DFT results

HSE06 gives hexagonal Se1 Te1 W1 in No. 187 a computed energy gap of 0.9 eV.

r2SCAN gives a (010)-oriented orthorhombic Ge1 Si1 Ti1 surface in No. 63 a r2SCAN-calculated energy of nondissociative adsorption of H2O of -0.29 eV.

r2SCAN gives Rh16Ge15B in Pm a magnetization M of 0.0 μ_B/atom.

r2SCAN, against HSE06's band edges gives interstitial F in BeSiN2 in P41212 a donor ionization energy of 5.55 eV, a deepest defect level measured from the nearest band edge of 1.75 eV and an acceptor ionization energy of 1.75 eV.

r2SCAN gives orthorhombic Li3 Nb1 O4 in No. 62 a mass density of 3.19 g/cc, an energy above the lowest-energy combination of other phases of 27 meV/atom and an energy of cohesion of 5.42 eV per atom.

r2SCAN0 predicts that trigonal Mg3 Nb6 O11 in No. 164 has a computed energy gap of 2.2 eV.

r2SCAN+rVV10 gives the (0001) surface of Zn(OH)F in P-3m1 a semilocal IP of 8.63 eV and a χ (semilocal DFT) of 4.97 eV.

r2SCAN predicts that a (010)-oriented orthorhombic Pt2 Ta1 surface in No. 62 has a specific surface energy of 2.3 J m⁻².